When L12 PdFe3 [Pm-3m] (spins ferromagnetic) is calculated with PBE, the magnetic moment per atom is 2.12 μB per atom. We ran PET-OMat-S+D3(BJ) (machine-learned potential) on Li2La2Ti3O10 [I4/mmm] (+1.5% biaxial strain in the (110) plane) and found that its cell volume per atom is 11.6 A^3/atom. When KNa3Co4F12 [Pm] is calculated with PBE+U, the magnetic moment per atom is 0.00 μB per atom. When MoReP2Cl2 [#8] (under biaxial strain of -1.5% in the (100) plane) is calculated with PBE+D3(BJ), the a-axis lattice constant is 12.62 Å, the cell length b is 3.103 Å, the c-axis length is 5.320 Å, the calculated density is 6.708 g/cc, the nearest-neighbor distance averaged over all atoms is 2.398 Å and the distance from molybdenum to the closest atom in its first coordination shell is 2.401 Å. When Ta3NbO10 [#6] (shear strain of +4.5% between the [100] and [001] directions) is calculated with MACE-MPA-0+D3(BJ) (machine-learned potential), the strain energy is 5.692 meV atom⁻¹ and the stress in shear is 2.553 GPa. When SrAlGa [#187] is calculated with r2SCAN, the lowest q = 0 optical phonon frequency ν_opt (minus sign if imaginary) is 94.99 cm-1. When TaNbO5 [#26] (under biaxial strain of +1.5% in the (010) plane) is calculated with HSE06@PBE, the calculated Eg is 4.56 eV. We ran PBE on Mg4Sb2BrCl [P2/m] (remark: doubtful: the cells may differ in a second way, such as a distortion that only some of them made, so their differences needn't come from the stated change) and found that its heat of formation is -0.81 eV per atom.